Computed values

Formula	Space group	Theory	E$_{form}$ [eV per atom]
Mg3Se2S	Cc	DFT-HSE06	-1.46